{"formula": "abstraction reaction MoO2Br2 + SiCl3 → MoO2Br + SiBrCl3 in the gas phase", "xc": "ωB97X-D3(BJ)", "q_Mo (Hirshfeld, product 1) [e]": 0.83, "length of the newly formed Si–Br bond in the second product [Å]": 2.18, "Mayer bond order of the new Si-Br bond in the second product": 1.25, "Hirshfeld (stockholder) charge on the second product's Si atom [e]": 0.32}